Simulation summary

According to r²SCAN, Sr2CaZn4Ga3 (space group P-4m2) has a R at λ = 450 nm of 61 %, a R at λ = 550 nm of 59 %, a R at λ = 633 nm of 57 % and a R at λ = 650 nm of 56 %.

At the r2SCAN+rVV10 level, Cs₂Sr₂BiP (space group P4mm) shows a calculated minimum direct band gap with spin-orbit coupling of 1.03 eV.